Simulation summary

compound; space group; system; functional; remark; result
zinc-blende CdTe; #216; Si interstitial (Si_i); DD-RSH-CAM; "a charge may not be stable; a lower state may be missing; the guest may have taken a host atom's site; this method missed its lab check"; highest stable charge 4 e
the reaction AlH(CH3)2Cl* → AlH(CH3)2* + Cl* on Al-terminated Ni2Al3(10-11); -; -; r²SCAN+rVV10//rev-vdW-DF2; "the same calculation in rev-vdW-DF2 missed its lab check; an earlier saddle may be higher"; activation barrier from the adsorbed reactant 0.07 eV
one Li adatom on freestanding perfect 1H-MoS2 monolayer with the in-plane lattice expanded by 6% biaxially; -; -; RPBE on r²SCAN+rVV10 geometries; "not checked against measurements; assumes that the spin changes freely"; barrier to pass through the sheet from where it lands 3.10 eV
single chromium atom on the (110) face of copper; -; -; transition-state theory on r²SCAN+rVV10; "this method missed its lab check on barriers; the prefactor is assumed, and may be tenfold off"; "rate per path of exchange with a surface atom (25 °C) 7.9e+06 s⁻¹; rate per path of exchange with a surface atom (100 °C) 9.7e+07 s⁻¹; rate per path of exchange with a surface atom (250 °C) 1.7e+09 s⁻¹; rate per path of exchange with a surface atom (400 °C) 8.2e+09 s⁻¹"
H/Si0.5Ge0.5(100)-(2×1) with 1 H on every dimer atom; -; reaction Si-H* + SiH2(NEt2)2 → Si-SiH2(NEt2)* + HNEt2 (ligand exchange on a hydrogen-ended surface), 1.22 nm² supercell; r²SCAN+rVV10; "not checked against measurements; one random arrangement of the alloy; the by-product is still bonded"; "reaction energy (from the separated reactants to the adsorbed products, before desorption) -0.05 eV; desorption energy of the gaseous product 0.10 eV"
hexagonal La2O3; P-3m1; vanadium (V, which isn't a vacancy) on La's site, net spin 1 μB at charge +3 and 0 μB at charge +2; DD-r²SCAN; the host itself traps this carrier about as well; "transition level above valence band (+3/+2) 1.03 eV; transition level below conduction band (+3/+2) 5.00 eV"
bare Ir(111); -; band of the C-C stretch of CH3 bonded to C (2 modes per cell) at the reacting site after the step ZnEt* → Zn* + Et* (earlier: ZnEt2 dissociates at its bond to Et), 1.0 nm² cell; r²SCAN+rVV10; the product may have lower forms; mean length of the stretching bonds 1.514 Å
a-In–Ga–Zn–O with cation ratio In:Ga:Zn = 5:1:3; -; "O atom (bonded to 2 In and 2 Zn; 2.46 Å from the defect) at an O vacancy (charge +2; the missing O was bonded to 1 In and 3 Zn; nearest metals Zn at 2.2 Å, In at 2.2 Å, Zn at 2.3 Å, Zn at 2.3 Å and In at 2.8 Å)"; LAK on r²SCAN geometries; "such values missed their lab check; a learned potential made the glass"; quadrupole coupling C_Q of ¹⁷O 1.79 MHz
a bilayer of GaSe-type GaInSe2 (Se-Ga-In-Se from the bottom) on SnSe2 in AbC AbbA stacking; -; sites lettered from the bottom, anions in capitals, strained to a common lattice; rev-vdW-DF2; not checked against measurements; computed band gap 0.46 eV
amorphous Ga-Zn oxide (Ga:Zn = 1:2); -; "O atom (of a hydroxyl; neighbours Ga at 1.91 Å (which has 4 O), Zn at 2.06 Å (4 O), Zn at 2.15 Å (4 O); H at 0.980 Å; 0.98 Å from the defect) at interstitial H (charge -1; as a hydroxyl; nearest metals Ga at 2.4 Å, Zn at 2.4 Å, Zn at 2.5 Å, Zn at 2.6 Å and Zn at 2.7 Å)"; r²SCAN ΔSCF; "a learned potential made the glass; metals trap two of the electrons, and in HSE06 such forms are almost never as stable as charge +1; without the cell's charged background, about 0.2 eV higher per unit of positive charge"; core-level O 1s binding-energy shift (relative to its element's mean in the defect-free film) 1.87 eV
the reaction Ru(chd)(CO)3* → Ru(CO)3* + chd* on Ru(0001) precovered with 3.8 CO per nm²; -; 1.59 nm² cell, chd: 1,3-cyclohexadiene; harmonic transition-state theory on optB88-vdW//rev-vdW-DF2; "the same calculation in rev-vdW-DF2 missed its lab check on clean surfaces' barriers; only an estimate, as no saddle converged; may be too fast, as any rise to the separated fragments isn't counted"; "log10 of the forward rate constant in s⁻¹ (200 °C) -3.2; log10 of the forward rate constant in s⁻¹ (300 °C) -0.3; log10 of the forward rate constant in s⁻¹ (400 °C) 1.8; log10 of the reaction probability per collision from the gas (300 °C, if the layer doesn't block it) 0.0"
bare Rh(111); -; gain peak (mostly the antisymmetric C-H stretch of CH3 bonded to In) in the infrared difference spectrum (after less before, reacting groups only, field normal to the surface, 20 cm-1 line width) of the step InMe3 → InMe2* + Me*, 1.0 nm² cell; r²SCAN+rVV10; "such values missed their lab check in r2SCAN+rVV10; the product may have lower forms"; harmonic wavenumber 3122 cm-1
hydroxylated anatase TiO2(001) surface (4.7 terminal OH/nm²); -; "surface Ti atom (bonded to 4 O, and to O of the adsorbate; 1.5 Å below the adsorbate-free surface's top heavy atom) beside the adsorbed product of the step OH* + AcOH → OAc* + H2O, adsorbed at an areal density of 0.78/nm²"; r²SCAN on r²SCAN+rVV10 geometries; "the real surface's full reconstruction is left out; the product may have lower forms"; "Bader charge of Ti (ground state) 2.29 e; Bader charge of Ti (with the core hole, counting its charge) 2.08 e"
bare cubic TaN(100), distorted; -; "surface N atom (bonded to 5 Ta, and to W of the adsorbate; 0.5 Å below the adsorbate-free surface's top heavy atom) beside intact adsorbed WF6, coverage 0.65 per nm²"; r²SCAN ΔSCF on r²SCAN+rVV10 geometries; "its lab check passed, but had no case like this; the thin slab distorts; the surface is metastable, as it has a lower form; a lower magnetic state wasn't used; the slab is probably too thin, so it may be 0.4 eV off; a bond of the surface opens"; "core-level N 1s binding energy (from the Fermi level, calibrated to one measured line) 397.50 eV; core-level N 1s binding-energy shift (relative to the substrate's own line) -0.93 eV; initial-state part of the N 1s shift (relative to the substrate's own line) -0.97 eV; final-state (screening) part of the N 1s shift (relative to the substrate's own line) 0.04 eV"
AlN(10-10) passivated with one NH2 group on every outermost Al and one H atom on every outermost N; -; band of the N-H stretch of NH bonded to three Al (one mode per cell) at the reacting site before the step N-H* + N-Hf(NH2)3* → (N)2Hf(NH2)2* + NH3 (earlier: HfCl4 binds at N-H and loses Cl as HCl, then NH3 replaces the grafted group's Cl with NH2, releasing HCl (three times)), 0.9 nm² surface cell; DFT (PBEsol); "not checked against measurements; another conformer than in r2SCAN+rVV10; rough, from few k-points"; infrared intensity (per cell, summed over both in-plane directions) 7.0 km/mol
a-In-Zn-O (cation ratio In:Zn = 5:1); -; O atom (neighbours In at 2.07 Å (which has 5 O), In at 2.08 Å (5 O), In at 2.08 Å (6 O)), non-defective cell, melt-quench realization 6; r²SCAN ΔSCF; "not checked against measurements; a learned potential made the glass"; core-level O 1s binding-energy shift (relative to its element's mean in the defect-free film) -0.16 eV
a Si dangling bond (backed by two Si and one O) with added F near the interface of HfSiO4 on Si(001); -; 0.7 Å into the Si from interface 1, the upper (001) face of Si against HfSiO4; HSE06 hybrid DFT; "one site in one model; the site was built around H, so may be tight; a lower structure may be missing; not checked against measurements"; "binding energy (positive if bound) relative to a free F atom (charge 0 before and after) 6.03 eV; binding energy (positive if bound) relative to a free F atom (Fermi level at the VBM of Si) 5.66 eV; binding energy (positive if bound) relative to a free F atom (Fermi level at mid-gap of Si) 6.03 eV; binding energy (positive if bound) relative to a free F atom (Fermi level at the CBM of Si) 5.96 eV"
amorphous WO3; -; reaction W-O + HBr → W-Br + H-O of one molecule with one W-O bond, at one 1.7 Å bond picked for a low transition state, with the attacked W bonded to 5 O, and the leaving O to 1 W; r²SCAN on r²SCAN+rVV10 geometries; "not checked against measurements; a learned potential made the glass; its cells are open ones, with large voids; the search is unsure in glasses with a metal"; energy of the molecule beside the bond before it reacts (relative to the free gas and the empty glass) -0.24 eV
formation of [Co(C6H15NO3)(H2O)2]²⁺ from [Co(H2O)6]²⁺ and C6H15NO3 with release of 4 H2O in aqueous solution; -; ligand, in any protonation state: triethanolamine; r²SCAN-D4/SMD//B3LYP-D4 with no outer waters; "the same calculation in ωB97M-V/SMD missed its lab check; the method's mean absolute error on like measurements is 10.1 log units"; log10 of the binding constant at 25 °C 9.1
InN (10-10) surface, otherwise clean; -; "reaction NH2* → NH* + H* (decomposition of an adsorbed fragment; the group's H moves to a surface N atom that is three or more bonds from its site, and its N atom bonds to a surface In atom that is two bonds from its site) at two bonded surface atoms (In-NH2 and N-H), 1.61 nm² supercell"; r²SCAN+rVV10; the surface rearranged as it relaxed; "H-N distance at the transition state (a bond that the reaction forms) 1.32 Å; N-In distance at the transition state (a bond that the reaction forms) 2.17 Å; N-H distance at the transition state (a bond that the reaction breaks) 1.39 Å; lower bound on the transition state's imaginary frequency 1586 cm-1"
hexagonal Ti; #194; freestanding 3.94 nm (0001) film, 17-layer slab at 300 K, current in the [11-20] direction, from site projections within atomic spheres; r2SCAN meta-GGA; "magnetic here, unlike the bulk, perhaps spuriously; functionals differ widely on its moments"; "share of the ballistic conductance (layer 7 from the top) 5.9 %; share of the ballistic conductance (layer 8 from the top) 6.0 %; share of the ballistic conductance (layer 9 from the top) 6.1 %; share of the ballistic conductance (layer 10 from the top) 6.0 %; share of the ballistic conductance (layer 11 from the top) 6.0 %; share of the ballistic conductance (layer 12 from the top) 6.1 %"
dried amorphous SiO2, with strained, exposed Si and 1.4 free OH per nm²; -; "N atom (bonded to 2 C and Zr; one of 2 alike) of intact adsorbed Zr(NMe2)4, coverage 0.69 per nm²"; HSE06 ΔSCF on r²SCAN+rVV10 geometries; "its lab check passed, but had no case like this; one small patch, and a learned potential made the glass; the surface is metastable, as it has a lower form"; core-level N 1s binding energy (from the vacuum level of the adsorbate-free surface, calibrated to one measured line) 404.43 eV
H transfer from adsorbed N2H4 to adsorbed acac, giving Hacac* + NH2NH*, on Pt(111); -; Hacac: acetylacetone (enol), acac: acetylacetonate; RPBE//rev-vdW-DF2; a lower minimum lies just before the saddle; activation barrier from the separately adsorbed reactants 0.44 eV
the gas-phase dissociation La(SiMe3)Cl2 → La(SiMe3)Cl + Cl; -; -; r²SCAN-D4//ωB97X-D3(BJ); not checked against measurements; bond dissociation energy at 0 K 5.44 eV